Calculated properties

[MACE-MPA-0+D3(BJ) (machine-learned potential)] KLiMgSe2 (space group I-4m2, no. 119): polycrystalline shear modulus in the Voigt-Reuss-Hill approximation = 13.38 GPa, E_Hill = 34.87 GPa, C11 = 62.44 GPa, C12 = 8.62 GPa, C13 = 15.30 GPa, C33 = 62.52 GPa
[r2SCAN+rVV10] Cd3GeI8 (space group R-3m, no. 166), +0.5% (0001) biaxial strain: lattice constant a = 8.523 Å, c lattice constant = 20.70 Å, theoretical density = 5.451 g/cm3, average nearest-neighbour interatomic distance = 2.999 Å, distance from cadmium to the closest atom in its first coordination shell = 2.993 Å, maximum distance from Cd to its first-shell neighbors = 3.003 Å
[DFT (PBEsol)] Co2NiSn3 (space group C2/m, no. 12): bulk modulus = 106 GPa
[r2SCAN+D3(BJ)] Hf4S9TeZr (space group P3m1, no. 156), +1.5% strain applied along the [11-20] axis: density of states within about 0.4 eV of the Fermi energy = 0.183 states/eV per atom, energy relative to the unstrained structure = 1.989 meV per atom, σ (uniaxial, tension positive) = 1.884 GPa
[DFT (PBEsol)] MgS6Ta2 (space group C2/m, no. 12): static k value = 17
[DFT (PBEsol)] CaSc2Te3 (space group P-3m1, no. 164): average volume per atom = 26 Å³/atom
[r2SCAN+SOC] ZnV4GaC2 (space group P-6m2): formation enthalpy = -0.5 eV atom⁻¹
[r2SCAN meta-GGA] Al2C4Ti5V (space group P-3m1, no. 164): density of states within about 0.4 eV of the Fermi energy = 0.320 states/eV per atom